DFT results

- GaAsP2, 2D sheet, -0.75% uniaxial strain along a shortest lattice vector: HSE06@PBE calculated smallest direct gap 1.099 eV